Computed values

BaCaTaNbO6 (F-43m) was studied in SOGGA, where its average volume per atom equals 13.0 Å^3/atom.

intermetallic Nb2VPt (P4_2/mmc) (ferromagnetic (100) planes stacked antiferromagnetically) was studied in DFT-HSE06 (remark: doubtful), where its energy relative to the solution obtained from ferromagnetic initial spins equals 16.79 meV per V atom.